CrSeBr (P3m1)
functional: r²SCAN+rVV10
field gradient Vzz (Br): 2.53 ×10²¹ V/m²
field gradient's asymmetry (Br): 0.00
quadrupole coupling size (Br): 18.9 MHz
highest NQR line (Br): 9.44 MHz

Rb2LiCdBr5 (Cmc21)
functional: r²SCAN+rVV10
field gradient Vzz (Li): 0.092 ×10²¹ V/m²
field gradient's asymmetry (Li): 0.72
quadrupole coupling size (Li): 0.089 MHz
highest NQR line (Li): 0.048 MHz
field gradient Vzz (Cd): -6.80 ×10²¹ V/m²
field gradient's asymmetry (Cd): 0.57

RuIrCu (P4/nmm)
functional: r²SCAN
field gradient Vzz (Ru): -2.28 ×10²¹ V/m²
field gradient's asymmetry (Ru): 0.00
quadrupole coupling size (Ru): 25.3 MHz
highest NQR line (Ru): 7.60 MHz
field gradient Vzz (Cu): 0.81 ×10²¹ V/m²
field gradient's asymmetry (Cu): 0.00

Zr4Ti2C3Sb3 (C2/c)
functional: r²SCAN
field gradient Vzz (Ti): 2.15 ×10²¹ V/m²
field gradient's asymmetry (Ti): 0.23
quadrupole coupling size (Ti): 12.8 MHz
highest NQR line (Ti): 2.74 MHz

KCoRhSe3 (P21/m)
functional: r²SCAN
field gradient Vzz (K): -1.30 ×10²¹ V/m²
field gradient's asymmetry (K): 0.55
quadrupole coupling size (K): 1.90 MHz
highest NQR line (K): 0.996 MHz
field gradient Vzz (Co): -4.46 ×10²¹ V/m²
field gradient's asymmetry (Co): 0.53

UH2I2Cl2 (C2/m)
functional: r²SCAN+rVV10
field gradient Vzz (H): 3.22 ×10²¹ V/m²
field gradient's asymmetry (H): 0.01
quadrupole coupling size (H): 0.222 MHz
highest NQR line (H): 0.167 MHz
field gradient Vzz (I): -21.5 ×10²¹ V/m²
field gradient's asymmetry (I): 0.12

Sr2Ge2Sb (P4/mbm)
functional: r²SCAN+rVV10
field gradient Vzz (Sr): 4.60 ×10²¹ V/m²
field gradient's asymmetry (Sr): 0.61
quadrupole coupling size (Sr): 33.9 MHz
highest NQR line (Sr): 5.48 MHz
field gradient Vzz (Ge): -11.5 ×10²¹ V/m²
field gradient's asymmetry (Ge): 0.50

CaScInGa (P4mm)
functional: r²SCAN
field gradient Vzz (Ca): -0.61 ×10²¹ V/m²
field gradient's asymmetry (Ca): 0.00
quadrupole coupling size (Ca): 0.604 MHz
highest NQR line (Ca): 0.129 MHz
field gradient Vzz (Sc): 2.10 ×10²¹ V/m²
field gradient's asymmetry (Sc): 0.00

Sr5MgZn4 (P4/mmm)
functional: r²SCAN
field gradient Vzz (Mg): -0.21 ×10²¹ V/m²
field gradient's asymmetry (Mg): 0.00
quadrupole coupling size (Mg): 0.990 MHz
highest NQR line (Mg): 0.297 MHz

Mg6MnVO8 (P4/mmm)
functional: r²SCAN+U
field gradient Vzz (Mn): 2.04 ×10²¹ V/m²
field gradient's asymmetry (Mn): 0.15
quadrupole coupling size (Mn): 16.2 MHz
highest NQR line (Mn): 4.85 MHz
field gradient Vzz (V): -0.49 ×10²¹ V/m²
field gradient's asymmetry (V): 0.97

LaNi5Ga2 (Immm)
functional: r²SCAN
field gradient Vzz (La): -2.57 ×10²¹ V/m²
field gradient's asymmetry (La): 0.30
quadrupole coupling size (La): 12.8 MHz
highest NQR line (La): 2.72 MHz
field gradient Vzz (Ga): 3.27 ×10²¹ V/m²
field gradient's asymmetry (Ga): 0.07

NaLiMnTe2 (P3m1)
functional: r²SCAN+rVV10
field gradient Vzz (Na): 0.032 ×10²¹ V/m²
field gradient's asymmetry (Na): 0.04
quadrupole coupling size (Na): 0.080 MHz
highest NQR line (Na): 0.040 MHz
field gradient Vzz (Li): 0.069 ×10²¹ V/m²
field gradient's asymmetry (Li): 0.00

BaPuCl4 (C2/c)
functional: r²SCAN+U
field gradient Vzz (Ba): 6.48 ×10²¹ V/m²
field gradient's asymmetry (Ba): 0.18
quadrupole coupling size (Ba): 37.0 MHz
highest NQR line (Ba): 18.6 MHz

RbLi2As (Pmmn)
functional: r²SCAN+rVV10
field gradient Vzz (Rb): -3.41 ×10²¹ V/m²
field gradient's asymmetry (Rb): 0.41
quadrupole coupling size (Rb): 11.0 MHz
highest NQR line (Rb): 5.65 MHz
field gradient Vzz (Li): 0.31 ×10²¹ V/m²
field gradient's asymmetry (Li): 0.01

La3RuSn2 (Pnma)
functional: r²SCAN
field gradient Vzz (Ru): 12.0 ×10²¹ V/m²
field gradient's asymmetry (Ru): 0.86
quadrupole coupling size (Ru): 134 MHz
highest NQR line (Ru): 36.2 MHz

YAcUO6 (P-31c)
functional: r²SCAN
field gradient Vzz (Y): 7.81 ×10²¹ V/m²
field gradient's asymmetry (Y): 0.00
field gradient Vzz (Ac): 6.50 ×10²¹ V/m²
field gradient's asymmetry (Ac): 0.00
field gradient Vzz (U): 35.7 ×10²¹ V/m²
field gradient's asymmetry (U): 0.00

Sc6SnAs2Te3 (C2/m)
functional: r²SCAN
field gradient Vzz (Sn): -2.25 ×10²¹ V/m²
field gradient's asymmetry (Sn): 0.24
field gradient Vzz (As): -0.89 ×10²¹ V/m²
field gradient's asymmetry (As): 0.10
quadrupole coupling size (As): 6.66 MHz
highest NQR line (As): 3.34 MHz

Ba2Cu5Si4 (C2/m)
functional: r²SCAN
field gradient Vzz (Ba): 11.2 ×10²¹ V/m²
field gradient's asymmetry (Ba): 0.26
quadrupole coupling size (Ba): 63.7 MHz
highest NQR line (Ba): 32.2 MHz

V4InSnC2 (P-6m2)
functional: r²SCAN
field gradient Vzz (C): 0.19 ×10²¹ V/m²
field gradient's asymmetry (C): 0.08

La2Au3GaGe4 (P-4m2)
functional: r²SCAN
field gradient Vzz (La): 3.07 ×10²¹ V/m²
field gradient's asymmetry (La): 0.76
quadrupole coupling size (La): 15.3 MHz
highest NQR line (La): 3.08 MHz
field gradient Vzz (Ga): -8.21 ×10²¹ V/m²
field gradient's asymmetry (Ga): 0.00

BaIr (P63/mmc)
functional: r²SCAN+rVV10
field gradient Vzz (Ba): -4.58 ×10²¹ V/m²
field gradient's asymmetry (Ba): 0.00
quadrupole coupling size (Ba): 26.1 MHz
highest NQR line (Ba): 13.1 MHz

BaTeO3 (P21/m)
functional: r²SCAN
field gradient Vzz (Ba): -6.79 ×10²¹ V/m²
field gradient's asymmetry (Ba): 0.22
quadrupole coupling size (Ba): 38.8 MHz
highest NQR line (Ba): 19.5 MHz
field gradient Vzz (Te): -42.4 ×10²¹ V/m²
field gradient's asymmetry (Te): 0.02

Pd8SbSe2 (C2/m)
functional: r²SCAN
field gradient Vzz (Sb): -4.40 ×10²¹ V/m²
field gradient's asymmetry (Sb): 0.06
quadrupole coupling size (Sb): 57.8 MHz
highest NQR line (Sb): 17.3 MHz
field gradient Vzz (Se): -6.10 ×10²¹ V/m²
field gradient's asymmetry (Se): 0.36

Tl2RuCl2F4 (P-1)
functional: r²SCAN
field gradient Vzz (Tl): 2.04 ×10²¹ V/m²
field gradient's asymmetry (Tl): 0.26
field gradient Vzz (Ru): 17.4 ×10²¹ V/m²
field gradient's asymmetry (Ru): 0.12
quadrupole coupling size (Ru): 193 MHz
highest NQR line (Ru): 57.9 MHz